CdLa2PbO6 (R3, No. 146) / PBEsol / me* 0.61 m_e
Na2Ag3F4Br (Cm, No. 8) / r2SCAN / me* 0.44 m_e
Sr2Si2AsP3 (C2, No. 5) / HSE06 (remark: doubtful) / me* 0.41 m_e
MgAgI3 (R-3, No. 148) / r2SCAN / me* 0.29 m_e
Mg4NbPN6 (Cm, No. 8) / optPBE-vdW (remark: doubtful) / me* 0.99 m_e
In5GaAs2P4 (C2, No. 5) / PBEsol / me* 0.03 m_e
Cs2KRbAu4Se4 (Imm2, No. 44) / mBEEF / me* 0.62 m_e
K4ZnSb2 (R-3m, No. 166) / HSE06 / me* 0.24 m_e
SnPtS3Se (Cm, No. 8) / HSE06+D3(BJ) (remark: doubtful) / me* 0.42 m_e
Na2GaF5 (P4/mmm) / HSE06 / me* 0.58 m_e
Ca2RuH6 (Fm-3m), on the lattice of Sr2RuH6 / WC / me* 0.71 m_e
NaAg3TiS4 (P-43m) / LDA / me* 0.65 m_e
Cs2POF5 (I4mm, No. 107) / PBEsol / me* 0.54 m_e
YNbO4 (C2/m, No. 12) / LDA / me* 1.14 m_e
Na3BaCa2P2Sb (Amm2, No. 38) / r2SCAN / me* 0.49 m_e
Na3AsS4 (Pmn21, No. 31) / PBEsol / me* 0.59 m_e
Ca2IrH5 (I4mm, No. 107) / MS1 / me* 0.58 m_e
ScGa2AlN4 (I-4, No. 82) / PBEsol / me* 0.39 m_e
Cs6OTe2 (Fm-3m) / r2SCAN / me* 0.37 m_e
SrYAgS2Se (Cmcm) / r2SCAN / me* 0.82 m_e
TlZnInI2Br4 (C2, No. 5) / PBEsol / me* 0.83 m_e
InGaTeS5 (P1) / WC / me* 0.86 m_e
ordered In0.25Al0.75As (Pm, No. 6) / PBEsol (remark: doubtful) / me* 0.09 m_e
PbInFeF6 (P3m1) / r2SCAN+rVV10 (remark: doubtful) / me* 8.23 m_e